Computed values

With HSE06 ΔSCF on r²SCAN geometries, we obtain for an In atom (with a share of the trapped electrons; neighbours O at 2.13, 2.18, 2.24 and 2.26 Å; nearest metal In at 2.81 Å; 3.74 Å from the defect) at interstitial H (charge -1; as a hydroxyl; nearest metals Zn at 2.3 Å, In at 2.5 Å, In at 2.6 Å, In at 3.0 Å and Ga at 3.5 Å) in low-density amorphous InGaZnO4 (5.53 g/cm³) (remark: not checked against measurements; a learned potential made the glass; metals trap two of the electrons, and in HSE06 such forms are almost never as stable as charge +1; includes a lasting rearrangement of the glass; without the cell's charged background, about 0.2 eV higher per unit of positive charge) an In 3d binding energy relative to the average for indium in the defect-free film of -0.44 eV.